Calculated properties

Calculations on an ordered monolayer of the carboxylic acid C8H8O2 (R-COOH → RCOO* + H*, R = benzyl, H* on a surface anion) on clean rutile SnO$_2$(110) (3.11 molecules/nm², 2 per cell) with r2SCAN+rVV10 on rev-vdW-DF2 geometries (remark: not checked against measurements; sensitive to the slab's thickness) yield an energy of reaction per attached molecule starting from the unfunctionalised substrate and the gas (negative if downhill) of -3.10 eV. Calculations on an ordered monolayer of the carboxylic acid C8H8O2 (R-COOH → RCOO* + ½ H2, R = benzyl) on bare Ir(111) surface (3.93 molecules/nm², 2 per cell) with rev-vdW-DF2 (remark: not checked against measurements; a thicker slab probably binds a little more strongly) yield an energy of reaction per attached molecule starting from the unfunctionalised substrate and the gas (negative if downhill) of -1.35 eV and a monolayer formation energy per unit area from the uncoated surface and the gas (negative if favourable) of -5.3 eV/nm². Calculations on an ordered monolayer of C6H6O (R-OH → RO* + H*, R = phenyl, H* on a surface anion) on clean rutile TiO$_2$(110) (5.23 molecules/nm², 2 per cell) with optB88-vdW on rev-vdW-DF2 geometries (remark: not checked against measurements; sensitive to the slab's thickness; not every molecule is bonded to the surface; protons moved, so the layer isn't quite the equation's product) yield an energy of reaction per attached molecule starting from the unfunctionalised substrate and the gas (negative if downhill) of -1.30 eV. With r2SCAN+rVV10 on rev-vdW-DF2 geometries, we obtain for an ordered monolayer of the silanetriol C8H20O3Si (O-H* + R-Si(OH)3 → O-Si(OH)2R* + H2O, R = octyl) on hydroxylated monoclinic ZrO$_2$($\bar{1}$11) at a bridging-OH density of 4.5 nm⁻² (2.25 molecules/nm², 1 per cell) (remark: not checked against measurements; the silanes aren't cross-linked; protons moved, so the layer isn't quite the equation's product; includes a rearrangement of the surface) an energy of reaction per attached molecule starting from the unfunctionalised substrate and the gas (negative if downhill) of -2.09 eV. Calculations on an ordered monolayer of the carboxylic acid C12H24O3 (R-COOH → RCOO* + ½ H2, R = 11-hydroxyundecyl) on bare Ta(110) surface (3.72 molecules/nm², 2 per cell) with BEEF-vdW on rev-vdW-DF2 geometries (remark: not checked against measurements; a carboxylate has bent over, and binds through its carbon too) yield an energy of reaction per attached molecule starting from the unfunctionalised substrate and the gas (negative if downhill) of -3.70 eV.